MVS run on RuAsSe (P21/c, monoclinic), (100) slab, 11.2 Å thin film finished: E_vac − E_VBM = 5.3 eV